{"compound": "Si₀.₇₅Ge₀.₂₅ (001) 2x1, clean, fully strained to Si, in-plane strain −1.0%", "system": "reaction PH3(g) → PH2* + H* (dissociative adsorption) at the two atoms of one dimer (bare Si and bare Si), 2.36 nm² cell", "method": "HSE06-D3(BJ)//r²SCAN+rVV10", "remark": "not checked against measurements; one random arrangement of the alloy", "binding energy before reaction (negative if bound) [eV]": -1.53, "reaction energy ΔE, separated reactants → product [eV]": -2.35}
{"compound": "Si(100)-(2×1), with one F on each dimer atom", "system": "etch step (*Si)2(*SiF)Si• + CH3F(g) → (*Si)2(*SiF)SiF + CH3(g) (the dangling bond taking F from CH3F), 1.18 nm² cell", "method": "rev-vdW-DF2//r²SCAN+rVV10", "remark": "not checked against measurements", "initial-state adsorption energy E_ads (negative values indicate binding) [eV]": -0.40, "net reaction energy including product desorption, relative to the separated reactants [eV]": -0.68, "reaction energy to the adsorbed products, referenced to the separated reactants, excluding desorption [eV]": -0.82, "energy to desorb the gaseous product [eV]": 0.15}
{"compound": "α-cristobalite SiO2(101) with 4.9 single silanols per nm²", "system": "etch step (*O)3Si(CF3) + HF(g) → (*O)2SiF(CF3) + *OH (HF breaking the Si-O back bond), 1.63 nm² cell", "method": "r²SCAN+rVV10", "remark": "not checked against measurements", "binding energy of the reactant to the surface (negative if bound) [eV]": -0.54, "ΔE (separated reactants → product) [eV]": -0.41, "reaction energy ΔE at the best site identified (product minus isolated reactants) [eV]": -0.48}
{"compound": "otherwise H-covered Si(001)-2×1", "system": "reaction SiH3Cl(g) → SiH3* + Cl* (dissociative adsorption) at the two atoms of one dimer (bare Ge and bare Ge), 2.36 nm² cell", "method": "HSE06-D3(BJ)//r²SCAN+rVV10", "remark": "not checked against measurements", "binding energy before reaction (negative if bound) [eV]": -0.52, "reaction energy ΔE, separated reactants → product [eV]": -1.86}
{"compound": "monoclinic HfO₂(-111) ALD starting surface with 2.3 terminal hydroxyls and 2.3 bridging hydroxyls (OH) per nm²", "system": "reaction O-H* + Hf(OMe)4 → O-Hf(OMe)3* + MeOH (first ligand exchange), 1.31 nm² cell", "method": "HSE06-D3(BJ)//r²SCAN+rVV10", "remark": "not checked against measurements", "binding energy before reaction (negative if bound) [eV]": -4.15, "overall reaction energy, from separated reactants to separated products [eV]": -2.62, "reaction energy for the lowest-energy site found, between separated reactants and separated products [eV]": -3.11, "reaction energy to the adsorbed product state, referenced to the separated reactants, before desorption [eV]": -3.52, "desorption energy of the volatile product [eV]": 0.90}
{"compound": "clean GaN(0001)-2×2 with Ga adatoms", "system": "reaction HCl(g) → Cl* + H* (dissociative adsorption; Cl goes to the Ga adatom and H to the Ga rest atom) at an adatom and the nearest rest atom (bare Ga and bare Ga), 1.05 nm² cell", "method": "rev-vdW-DF2//r²SCAN+rVV10", "remark": "not checked against measurements", "binding energy before reaction (negative if bound) [eV]": -0.19, "reaction energy ΔE, separated reactants → product [eV]": -1.83}
{"compound": "uncovered GaAs(110) surface", "system": "reaction SiMe3(NMe2) → SiMe3* + NMe2* (dissociative adsorption), 1.35 nm² cell", "method": "RPBE//r²SCAN+rVV10", "remark": "not checked against measurements", "binding energy before reaction (negative if bound) [eV]": 0.48, "reaction energy ΔE, separated reactants → product [eV]": 0.89}
{"compound": "a-Al₂O₃, surface OH number density = 7.2 per nm²", "system": "etch step HBr(g) → Br (held as an anion, near the surface but with no covalent bond to it) + H (on 1 OH) (HBr splitting its H-Br bond, starting over Al and O), 1.11 nm² cell", "method": "RPBE//r²SCAN+rVV10", "remark": "not checked against measurements; one patch of a glass that a learned potential made; the surface is metastable, as it has a lower form", "initial-state adsorption energy E_ads (negative values indicate binding) [eV]": -0.02, "ΔE_rxn (separated reactants → product) [eV]": 0.11, "E_product − E_reactants for the same dissociation (reactants separated, product the lowest in energy found and possibly bonded otherwise than written) [eV]": -0.66}
{"compound": "bare AlN(10-10)", "system": "etch step *NH + HF(g) → F (on 1 Al) + *NH-H (HF splitting its H-F bond; once the site has reacted with 1 HF), 0.93 nm² cell", "method": "HSE06-D3(BJ)//r²SCAN+rVV10", "remark": "not checked against measurements", "initial-state adsorption energy E_ads (negative values indicate binding) [eV]": -1.38, "ΔE_rxn (separated reactants → product) [eV]": -2.57}
{"compound": "adsorbate-free InP(110)", "system": "reaction AsH2C(CH3)3(g) → AsHC(CH3)3* + H* (dissociative adsorption; AsHC(CH3)3 goes to the In atom and H to the P atom) at two top atoms that surface each other across a trough (bare In and bare P), 1.47 nm² cell", "method": "HSE06-D3(BJ)//r²SCAN+rVV10", "remark": "not checked against measurements", "initial-state adsorption energy ΔE_ads (negative if energetically favourable) [eV]": -1.23, "product energy relative to the isolated reactants [eV]": -1.03}
{"compound": "amorphous InGaZnO4 with 6.9 OH per nm²", "system": "reaction O-H* + AlMe2(OiPr) → O-AlMe(OiPr)* + CH4 (first ligand exchange), 1.16 nm² cell", "method": "r²SCAN+rVV10", "remark": "not checked against measurements; includes a rearrangement of the surface; one patch of a glass that a learned potential made", "initial-state adsorption energy ΔE_ads (negative if energetically favourable) [eV]": -3.03}
{"compound": "otherwise H-covered 4H-SiC(0001)", "system": "reaction B(CH3)3(g) → B(CH3)2* + CH3* (dissociative adsorption) at two neighbouring top atoms (bare Si and bare Si), 0.98 nm² cell", "method": "RPBE//r²SCAN+rVV10", "remark": "not checked against measurements; its electronic state is in doubt", "binding energy before reaction (negative if bound) [eV]": 0.30, "reaction energy ΔE, separated reactants → product [eV]": -1.40}